{"compound": "In3Al2Sb2As3", "space_group": "R3m", "system": "+1% uniaxial strain along [1-100]", "method": "PET-MAD-S 1.6 (machine-learned potential)", "lowest optical phonon at the zone centre (negative if imaginary) [cm⁻¹]": 30.24}
{"compound": "Ta3NbCo4Ge4", "space_group": "P-43m", "method": "DFT-r2SCAN", "lowest optical phonon at the zone centre (negative if imaginary) [cm⁻¹]": 120.5}